Calculated properties

DFT-PBEsol predicts that NiAgIn [P3m1] has a heat of formation of -0.01 eV/atom.
DFT (r2SCAN) gives Na2LiCu3Cl6 [P31m] (remark: doubtful: it includes the strain energy of another functional's geometry) a heat of formation of -1.25 eV/atom.
PBE+D3 gives In4GaAsPSb3 [Cm] a heat of formation of -0.18 eV/atom.
DFT-PBEsol predicts that ZrTiN [Pmn21] (remark: doubtful: it includes the strain energy of another functional's geometry) has a heat of formation of -1.52 eV/atom.
MACE-MPA-0 (machine-learned potential) predicts that ordered Ge1.5Si5.5C [Cm] has a heat of formation of 0.20 eV/atom.
revPBE gives Ga5P4As [I-4] (remark: doubtful: it includes the strain energy of another functional's geometry) a heat of formation of -0.41 eV/atom.
DFT-PBE gives ordered K2Se1.5S1.5 [P1] (remark: doubtful: it includes the strain energy of another functional's geometry) a heat of formation of -0.77 eV/atom.
PBE+D3 predicts that Al4C [R-3m] (remark: doubtful: it includes the strain energy of another functional's geometry) has a heat of formation of 0.37 eV/atom.
DFT-PBEsol predicts that ordered ThAs0.25P0.75 [Im-3m] has a heat of formation of -1.22 eV/atom.
MACE-MPA-0 (machine-learned potential) predicts that Ca2Cu3O5 [Immm] has a heat of formation of -1.62 eV/atom.
MACE-MPA-0 (machine-learned potential) gives a 2D form of ZrTaSnS6 a heat of formation of -0.96 eV/atom.
MACE-MPA-0 (machine-learned potential) predicts that ordered Al0.375Ga0.625As [Cm] has a heat of formation of -0.40 eV/atom.
PET-OMAD-S (machine-learned potential) predicts that FeB-type zirconium monosilicide has a heat of formation of -1.03 eV/atom. In the lab, it shows a formation enthalpy of -37 kcal/mol, or -0.802 eV/atom (FeB type, 298 K).
RPBE+D3 predicts that defect chalcopyrite CdAl2Te4 has a heat of formation of -0.47 eV/atom.
PET-OMat-S+D3(BJ) (machine-learned potential) predicts that a 2D form of Sb2Se2Te [R-3m] (1 monolayer) has a heat of formation of -0.13 eV/atom.
DFT (r2SCAN) predicts that ilmenite-type LN [R-3] has a heat of formation of -2.77 eV/atom. Experimentally, LiNbO3 (hexagonal, R3c) has a formation enthalpy of -1365.2 kJ/mol (298 K).
SevenNet-l3i5 (machine-learned potential) gives Co5Ni [P2/m] a heat of formation of -0.02 eV/atom.
DFT (LDA) predicts that Ga2AlAs2Sb [Cm] (remark: doubtful: it includes the strain energy of another functional's geometry) has a heat of formation of -0.28 eV/atom.
MACE-MPA-0 (machine-learned potential) predicts that Y3NiPd2Al3 [P-6] has a heat of formation of -0.78 eV/atom.
r2SCAN+D3(BJ) predicts that Ga3P3H2 [R3m] (remark: doubtful: it includes the strain energy of another functional's geometry) has a heat of formation of -0.29 eV/atom.
DFT-PBE gives ScNbS4 [P2/m] (remark: doubtful: it includes the strain energy of another functional's geometry) a heat of formation of -1.28 eV/atom.
MACE-MPA-0 (machine-learned potential) predicts that Ba3SrZr2Sn2O12 [I4mm] has a heat of formation of -2.85 eV/atom.
DFT-PBEsol gives Hf4ZrSc3Si4Ge4 [Cm] a heat of formation of -0.86 eV/atom.
SevenNet-0 (machine-learned potential) predicts that ordered AlW0.5Mo1.5 [P2/m] has a heat of formation of -0.08 eV/atom.